Calculated properties

monoclinic La<sub>2</sub>SiO<sub>5</sub>; HSE06; formation energy per atom: -3.46 eV/atom
Tl2Te3 (C2/c), (11-1) surface; r2SCAN; E<sub>surf</sub>: 0.17 J m-2
AgZn<sub>2</sub>GaSe<sub>4</sub> (I-42m, #121); a photodiode's simulation (drift-diffusion, with HSE06's gap and carriers and r²SCAN's spectrum) (remark: for evenly absorbed light, since the calculation absorbs none); photodiode cut-off frequency: 4.30 GHz; photodiode saturation current density: 691.7 A/cm²
TiFe<sub>14</sub>Al (Cmmm, #65); r2SCAN; magnetic moment: 2.12 Bohr magnetons per atom